We ran DFT-PBEsol on monoclinic Zn₂Sn₂SbP₃ in #5 and found that its bulk modulus K is 65 GPa.

We ran PET-OMat-S (machine-learned potential) on orthorhombic WMoRh₂ in #47 and found that its bulk modulus K is 270 GPa.

When monoclinic FrTlIBr in #10 is calculated with PET-MAD-S 1.6 (machine-learned potential) (remark: doubtful: it relaxed to a cell whose proportions differ from the given one's by over 8%), the bulk modulus K is 12 GPa.

We ran MACE-MPA-0 (machine-learned potential) on orthorhombic Ag₂HgSiS₄ in #31 and found that its bulk modulus K is 50 GPa.

When orthorhombic SrPbSn₂O₆ in #44 is calculated with DFT-PBEsol, the bulk modulus K is 153 GPa.

When rhombohedral LiScSn₂O₆ in #146 is calculated with SevenNet-0+D3(BJ) (machine-learned potential), the bulk modulus K is 135 GPa.

We ran MACE-MPA-0 (machine-learned potential) on Li2In2TeSe3 in C2 and found that its bulk modulus K is 28 GPa.

We ran DFT-PBEsol on tetragonal YMnIr₂Al in #119 (remark: not the ground state) and found that its bulk modulus K is 146 GPa.

We ran PET-MAD-S 1.6 (machine-learned potential) on triclinic LuMoO₄F in #2 and found that its bulk modulus K is 51 GPa.

When rhombohedral SrCa₃N₂F₂ in #166 is calculated with DFT-PBEsol, the bulk modulus K is 70 GPa.

When monoclinic HgSnZn₂Te₄ in #12 is calculated with PET-MAD-S 1.6 (machine-learned potential), the bulk modulus K is 47 GPa.

When tetragonal La₃Cd₂ in #139 is calculated with DFT-PBEsol, the bulk modulus K is 32 GPa.

We ran DFT-PBEsol on tetragonal Hf₃RuCd₂ in #123 and found that its bulk modulus K is 129 GPa.

When tetragonal MnInAl₂ in #139 is calculated with DFT-HSE06, the bulk modulus K is 64 GPa.

When CaMgSbH in P4/nmm is calculated with DFT-PBEsol, the bulk modulus K is 43 GPa.

When triclinic AuBiW₂O₈ in #2 is calculated with DFT-PBEsol, the bulk modulus K is 94 GPa.

When rhombohedral CuZn₅ in #155 is calculated with SevenNet-l3i5 (machine-learned potential) (remark: doubtful: it relaxed to a cell whose proportions differ from the given one's by over 8%), the bulk modulus K is 81 GPa.

When tetragonal YScTe in #129 is calculated with MACE-MPA-0 (machine-learned potential), the bulk modulus K is 68 GPa.

We ran DFT-PBEsol on orthorhombic Zn₂CdSe₂Te in #36 and found that its bulk modulus K is 55 GPa.

We ran MACE-MPA-0 (machine-learned potential) on MgZnSn2Se3Te in Cm and found that its bulk modulus K is 23 GPa.

We ran MACE-MPA-0 (machine-learned potential) on rhombohedral BaIrGe₂ in #166 and found that its bulk modulus K is 78 GPa.

When cubic Mg₃HgTe₄ in #215 is calculated with DFT-PBEsol, the bulk modulus K is 37 GPa.

We ran PET-OMAD-S (machine-learned potential) on tetragonal Ba₂GaTaO₆ in #123 and found that its bulk modulus K is 153 GPa.

We ran MACE-MPA-0 (machine-learned potential) on monoclinic BaAg₂SiSTe₃ in #8 and found that its bulk modulus K is 30 GPa.